First-principles data

cubic HfN (Fm-3m), free-standing (111) slab, 1.17 nm thick,, 9 atomic layers, Hf-terminated on both sides, competing magnetic state with local moments up to 0.1 μB, totaling 0.21 μB / PBEsol on rescaled r2SCAN geometries (remark: functionals differ widely on its moments) / relative energy per 9-atom cell (above its nonmagnetic state): 0.001 eV
clean (111) surface of iridium, band of the rock of CH3 bonded to C (mixed with the bend of CH bonded to two C and Ru; 2 modes per cell) at the reacting site after the step Ru(EtCp)2 → C14H17Ru* + H* (Ru(EtCp)2 dissociates at a C-H bond of an ethyl's CH3), cell area 1.0 nm² / r2SCAN+rVV10 (remark: such values missed their lab check in r2SCAN+rVV10; the product may have lower forms) / harmonic wavenumber (intensity-weighted mean): 1066 cm-1
a single Al adatom on Re(0001) / r2SCAN+rVV10 (remark: this method missed its lab check on barriers) / hopping diffusion barrier in the easiest direction: 0.254 eV
HfZrO4 (Pc), Ti on Hf's site next to interstitial H, polar orthorhombic phase, Hf and Zr in alternate (001) planes, charge 0, spin 1/2, about C1 symmetry / r2SCAN on HSE06 geometries / net spin on all the H atoms: 0.01 electrons / net spin on all the Hf atoms: 0.01 electrons / net spin on all the O atoms: 0.07 electrons / net spin on all the Ti atoms: 0.88 electrons / net spin on all the Zr atoms: 0.03 electrons
tetragonal Al3Ru2 (I4/mmm), vacancy-mediated vanadium diffusion, Al-site substitutional–vacancy pair, vacancy also on the Al site / PBEsol on r2SCAN geometries (remark: not checked against measurements) / solute-vacancy binding energy (positive if they attract): 0.26 eV
the aqueous cleavage of the Si-As bond of SiH2(OH)-AsH2 (a cluster model of arsenic-doped silicon) by F⁻ with NH4⁺, 3 further explicit waters, etchant at 1 mol/L, its parts already together, associative path / r2SCAN-D4/SMD//B3LYP-D4 (remark: this method missed its lab check) / Gibbs energy of the reactant complex relative to the separated reactants (25 °C): 14.8 kJ/mol / Gibbs energy of the first transition state relative to the separated reactants (Si-F forms, 25 °C): 38.5 kJ/mol / Gibbs energy of the first intermediate relative to the separated reactants (adduct, 25 °C): 29.2 kJ/mol / Gibbs energy of the second transition state relative to the separated reactants (Si-As breaks, 25 °C): 34.9 kJ/mol / Gibbs energy of the second intermediate relative to the separated reactants (with the bond broken and a new group on the center, 25 °C): 19.7 kJ/mol / Gibbs energy of the third transition state relative to the separated reactants (H transfer, 25 °C): 14.8 kJ/mol
inward diffusion of F at the Al-terminated γ-TiAl(110) surface, indices of the four-atom cell, the most weakly bound atom of an adsorbed layer of 4.4 F atoms/nm² (3 per cell), with the others left on the surface, from its most stable site on the surface to that up to 2.15 Å deep / rev-vdW-DF2 + harmonic transition-state theory (remark: not checked against measurements; the saddle leads to a state with another adatom moved) / log10 of the rate constant in s⁻¹ (200 °C): -13.7 / log10 of the rate constant in s⁻¹ (300 °C): -9.1 / log10 of the rate constant in s⁻¹ (400 °C): -5.9
gaseous CrO2(OH)(OtBu)⁺, doublet, cation of: (tert-butoxo)(hydroxo)dioxochromium / ωB97X-D3(BJ) (remark: the ion is at best metastable) / Hirshfeld charge on the Cr atom: 0.87 e / Hirshfeld charge on each lone O on the central Cr: -0.20 e / Hirshfeld charge on the hydroxo ligand: -0.02 e / Hirshfeld charge on the tert-butoxo ligand: 0.56 e / Hirshfeld spin population on the Cr atom: -0.07 / Hirshfeld spin population on each lone O on the central Cr: 0.05
atomic I adsorbed on Si-terminated NbSi2(10-12) precovered with 13.7 Si per nm², surface cell area 1.53 nm² / optB88-vdW//rev-vdW-DF2 (remark: the same calculation in rev-vdW-DF2 missed its lab check on clean surfaces; the surface itself rearranges; the layer has a lower arrangement that the search missed) / adsorption energy (negative if bound): -2.74 eV / change in adsorption energy from the clean surface (positive if weaker): 0.03 eV
GaN, Sn atom occupying a Ga lattice site paired with a Fe atom occupying a Ga lattice site, charge +1, spin 5/2, about Cs symmetry, nucleus: Ga with 4 N at 1.95 Å, 3.18 Å from the atom with the most spin / DD-PBE0 on HSE06 geometries (remark: the isotropic part lacks core polarization) / isotropic ⁶⁹Ga hyperfine coupling a: 5.31 MHz / axial ⁶⁹Ga hyperfine coupling b (A∥ = a + 2b): 1.23 MHz
alpha-Al2O3 (R-3c), Br atom occupying an O lattice site, charge state +1 / PBEsol (partly with r2SCAN force constants) + T-matrix (remark: not checked against measurements; the defect's scattering is probably a little low; a charged defect's resonance can depend on the cell's size) / lowest resonant phonon-scattering frequency (sharp or broad, from the scattering phase shifts): 3.8 THz
gaseous Ru(CO)(PH3), name: carbonyl(phosphine)ruthenium / binary-encounter-Bethe (BEB) theory on G0W0 levels//ωB97X-D3(BJ) (remark: not checked against measurements; a ground state's spin is unsure) / peak total electron-impact ionization cross section: 16.5 Å² / electron energy at the peak of the ionization cross section: 68 eV
hexagonal Ru (P6_3/mmc), free-standing (10-10) slab, 1.17 nm thick,, ordered chlorine adlayer of 8.7 atoms per nm² on top of a slab of 10 atomic layers, each face cut at a plane of ruthenium 0.78 Å above the next plane / r2SCAN meta-GGA (remark: magnetic here, unlike the bulk, perhaps spuriously; functionals differ widely on its moments) / density of states at the Fermi level (per atom of the conductor): 0.978 states/(eV atom)
MoP (P-6m2), dissolved Ni, rich limits set by the pure elements or spontaneous vacancies, ignoring other compounds / optB86b-vdW on r2SCAN geometries (remark: the same calculation in r2SCAN missed its lab check) / equilibrium activation energy of diffusion by Mo vacancies, from its most stable site (Mo-rich): 6.25 eV / equilibrium activation energy of diffusion by Mo vacancies, from its most stable site (P-rich): 4.44 eV
atomic fluorine (one atom) on a freestanding monolayer h-BN nanosheet with a single N-site vacancy, after relaxation the defect differs on its two sides, one called upper / rev-vdW-DF2 on r2SCAN+rVV10 geometries (remark: r2SCAN+rVV10 missed the one such barrier measured; only between two bound sites, not for getting free; leaving the opening costs more; partly strain, at r2SCAN+rVV10's lattice constant) / barrier to pass through the sheet from where it lands (from above): 3.68 eV / barrier to pass through the sheet from where it lands (from below): 3.68 eV
amorphous In-Zn-O with In:Zn = 2:1, O atom (neighbours In at 2.06 Å (which has 5 O), In at 2.12 Å (5 O), In at 2.20 Å (6 O); 2.85 Å from the defect) at interstitial H (charge -1; as H on metal; nearest metals In at 2.0 Å, In at 2.1 Å, In at 2.8 Å, In at 3.0 Å and Zn at 3.0 Å) / HSE06 on r2SCAN geometries (remark: such values missed their lab check; a learned potential made the glass; usually not the lowest form at this charge; includes a lasting rearrangement of the glass) / quadrupole coupling C_Q of ¹⁷O: 4.95 MHz / field-gradient asymmetry η: 0.26
cubic AlNi (Pm-3m), free-standing [110] nanowire (d = 1.94 nm), 102 atoms per unit cell, composition Al51Ni51 / PBEsol on rescaled r2SCAN geometries (remark: this method missed its lab check on elements' work functions) / work function: 4.50 eV
orthorhombic IrSi (Pnma), MnP-type, b < a < c, (101)[010] shear, all other stress components relaxed / RPBE (remark: not checked against measurements; in r2SCAN an instability sets in before the peak) / engineering shear strain at the peak stress: 19.6 %
(111) surface of silicon with every outermost atom terminated by a single hydrogen atom, etch step (*Si)2SiI2 → the surface without it + SiI2(g) (SiI2 leaving; once the site has reacted with 1 HI), 1.15 nm² surface cell / transition-state theory on HSE06-D3(BJ)//r2SCAN+rVV10 (remark: r2SCAN+rVV10 missed its lab check on barriers; the products lie above the transition state; the saddle may be that of another motion) / log10 of the rate constant of crossing the barrier in s⁻¹ (25 °C): -27.8 / log10 of the rate constant of crossing the barrier in s⁻¹ (250 °C): -9.9 / log10 of the rate constant of crossing the barrier in s⁻¹ (600 °C): -0.3
Mn in place of Si at the CSL interface of tetragonal MoSi2(110) with β-Si3N4(0001), substitutional at the most loosely packed Si site, 0.53 nm² per solute, 3:1 supercell matching, rotation 29.9°, in-plane strain in Si3N4 of 3.1% and 2.8% / r2SCAN meta-GGA (remark: not checked against measurements; an idealized interface, with no sites tried inside the Si3N4) / segregation energy from a substitutional site in bulk MoSi2 (negative if bound): -0.09 eV
β-Ga2O3 (C2/m), Si atom occupying a Ga lattice site paired with a Li atom occupying a Ga lattice site, charge +1, at a 4-fold site of Ga, C1 symmetry, local vibrational mode: the 2nd highest of 3, mainly a stretch of O-Si / RPBE at r2SCAN's lattice (remark: its lab check passed, but had no case like this; may lie within the host's longitudinal optical band) / harmonic wavenumber: 842 cm-1
4H-SiC, La atom occupying a Si lattice site, 4H structure, k site of the Si sublattice, charge-neutral defect, 1 unpaired spin, mean over crystal directions / PBEsol (partly with r2SCAN force constants) + T-matrix and Boltzmann transport (remark: the same calculation in r2SCAN missed its lab check; leaves out scattering by the defect's spin or reorientation; rough, as it's largely extrapolated to long waves; from a small supercell, whose images affect the defect strongly; the force constants are rough; sensitive to a small gap between the defect's levels) / lattice thermal conductivity at 300 K (1e21 defects/cm³): 28.1 W/(m K)
α-cristobalite SiO2(101) surface with 4.9 single silanol groups per nm², band of the antisymmetric Si-C stretch of CH3 bonded to Si (mixed with the motion of the slab's own bonds; rock of CH3 bonded to Si; 2 modes per cell) at the reacting site before the step O-SiMe3* + SiCl4 → O-SiCl3* + SiMe3Cl (earlier: SiMe3(NMe2) binds at O-H and loses NMe2 as HNMe2), cell area 1.6 nm² / r2SCAN+rVV10 (remark: such values missed their lab check in r2SCAN+rVV10; less sure, as it couples to atoms that were held) / harmonic wavenumber of the band's lowest mode: 688 cm-1 / harmonic wavenumber of the band's highest mode: 692 cm-1
single interstitial Zn atom in a-Ru80P20, initial guess: largest voids, structure relaxed, mean across sites / r2SCAN meta-GGA (remark: this method missed its lab check; a learned potential made the glass; some hops end in hardly any well; single hops understate the barrier to diffusion) / barrier of the easiest single hop: 1.28 eV
an extra Br atom in amorphous TaN, in one cell, at the highest saddle of the easiest endless path, with nearby atoms Ta 2.48, N 2.55, Ta 2.56, Ta 2.68, Ta 2.77, Ta 2.79, Ta 2.79, Ta 3.07 Å away, without zero-point energy / PBEsol on rescaled r2SCAN geometries (remark: not checked against measurements; a cell of the glass isn't fully settled; the settled glass's own saddles weren't calculated, which makes the barrier unsure; for H in metallic glasses such barriers are mostly above the measured ones; a learned potential made the glass) / activation energy of permeation (per atom, from Br2 gas): 4.68 eV
BiSbTe3 (P2/m), Cl on Te's site, an ordered alloy, on the 1e site with 2 Sb + 4 Bi neighbours at a mean 3.23 Å / DD-RSH-CAM + a hydrogenic model with r2SCAN's band mass (remark: an unsure finite-size correction; spin-orbit coupling matters here, and is left out; this method missed its lab check) / transition level above valence band (+1/0): 0.47 eV / transition level below conduction band (+1/0): 0.00 eV
cubic Al2Pt (Fm-3m), Ti atom occupying an Al lattice site, element-rich limits at μ_i = μ_i(pure element) or where a vacancy formation energy reaches zero, other compounds neglected / optB86b-vdW on r2SCAN geometries (remark: not checked against measurements) / solution energy (Pt-rich, Ti from bulk Ti): -0.81 eV / solution energy (Al-rich, Ti from bulk Ti): 0.51 eV
interstitial O atom in the vicinity of the a-HfO2/a-In2O3 interface, 1.1 Å into the amorphous In2O3 from interface 2, bonded to 2 In + 1 O at charge +2, bonded to 1 Hf + 3 In at charge -2 / HSE06 hybrid DFT (remark: one site in one model; includes a wider rearrangement of the stack; the defect moves or rebonds away from this site; not converged with the cell's size; this method missed its lab check) / effective correlation energy U (charge -1): -1.01 eV
substitutional Si on the Cu site in amorphous Cu50Zr50, average over sites / r2SCAN meta-GGA (remark: a learned potential made the glass) / Bader charge of Si: -1.53 e / Bader volume of Si: 21.2 Å³ / magnetic moment of Si: 0 μB / distance from Si to its nearest atom: 2.46 Å
bond scission in adsorbed CH2CH yielding C2H2* + H* on the Si/Ti-terminated (131) plane of the C54 polymorph of TiSi2 (Miller indices for a < b < c) / r2SCAN+rVV10//rev-vdW-DF2 (remark: the same calculation in rev-vdW-DF2 missed its lab check) / activation barrier from the adsorbed reactant: 0.69 eV
HfS2 (P-3m1) with P on 5.56% of the S sites (1.7×10²¹ cm⁻³), bulk layered crystal, periodic array of neutral dopants, at the undoped r2SCAN+rVV10 lattice, no spin-orbit coupling / TASK on r2SCAN+rVV10 geometries (remark: not checked against measurements) / Fermi level below the valence band edge (undoped host with as many holes in rigid bands): 0.255 eV / density of states at the Fermi level (undoped host with as many holes in rigid bands): 1e+22 per eV per cm³
a-In–Ga–Zn–O with cation ratio In:Ga:Zn = 2:1:2, In atom (bonded to 4 O and 1 H; to 5 O without the defect; 2.16 Å from the defect) at an O vacancy holding one H (charge +1; as H on metal; the missing O was bonded to 1 In, 1 Ga and 1 Zn; nearest metals Ga at 1.7 Å, In at 2.3 Å, Zn at 2.4 Å, In at 3.3 Å and Zn at 3.3 Å) / HSE06 on r2SCAN geometries (remark: such values missed their lab check, which had only other elements; a learned potential made the glass) / quadrupole coupling C_Q of ¹¹⁵In: -294 MHz